First-principles data

In3BN2Sb2 (space group Pm, monoclinic) by r2SCAN+D3(BJ) -> electronic density of states near the Fermi level (within about 0.2 eV) 0.155 states/eV per atom
PtNi3 (space group P63/mmc, hexagonal), lattice fixed to that of Ni3Fe by HSE06 -> theoretical band-gap energy 0.00 eV
Ca2CO4 (space group Pnma, orthorhombic) by r2SCAN -> electron effective mass m* 0.81 mₑ
Cu5Pt2Al (space group C2/m, monoclinic) by EAM (force field) -> B0 136 GPa
ordered Ba0.5Sr0.5ZrO3 (space group Amm2, orthorhombic), biaxially strained by -1% in the (100) plane by PBEsol (remark: doubtful: the result may have an error that comes from the set-up or the analysis) -> electron effective mass m* 0.50 mₑ
WRh2Al (space group P4/mmm), -1% biaxial strain in the (100) plane by SCAN (remark: doubtful: the differences between the cells may be largely numerical noise or rounding) -> energy relative to the unstrained structure 7.064 meV per atom
Al4Co6Rh3Ag3 (space group Cm, monoclinic) by LDA -> electronic density of states near the Fermi level (within about 0.4 eV) 0.900 states/eV per atom, spin polarisation near the Fermi level -55.94 %, maximum atom-resolved spin moment 1.692 Bohr magnetons
CaF2 (space group Pnma) by PBEsol -> B0 80 GPa; vs observed: bulk modulus = 74.5 GPa (PbCl2 type)
NiRhMo2 (space group Pmmn, orthorhombic), biaxially strained by +2.25% in the (001) plane by MACE-MPA-0 (machine-learned potential) -> volume per atom 14.5 Å3/atom
krypton (space group Fm-3m, cubic), pressurized to 6 GPa by HSE06+D3 -> strong optical absorption onset E_onset at 10 μm⁻¹ 9.973 eV, 589 nm reflectivity 5.153 %, refractive index at a wavelength of 589 nm 1.587, k at 589 nm 0.000, refractive index at a wavelength of 193 nm 1.699, k at 193 nm 0.000; vs observed: Kr (solid, Fm-3m) at ambient pressure: refractive index = 1.367 (at 589 nm, 67 K)
CaAl2SiO6 (space group Cc) by r2SCAN (remark: doubtful) -> reciprocal of the direction-averaged inverse hole effective mass 9.267 mₑ
C4H10N2S4 (space group P21/c, monoclinic) by r2SCAN (remark: doubtful: it includes the strain energy of another functional's geometry) -> E_f -0.14 eV/atom
Cu7Co5 (space group Cmmm, orthorhombic) by EAM (force field) -> B0 131 GPa
half-Heusler NiYSb, biaxially strained by +0.8% in the (001) plane by r2SCAN -> theoretical band-gap energy 0.32 eV
GaBiAg2Se4 (space group P-1, triclinic), C2/m atomic arrangement by PBEsol (remark: doubtful: the cells may differ in a second way, such as a distortion that only some of them made, so their differences needn't come from the stated change) -> theoretical band-gap energy 0.00 eV
Ni6Mn (space group C2/m, monoclinic) by LDA (remark: doubtful: it includes the strain energy of another functional's geometry) -> E_f 0.03 eV/atom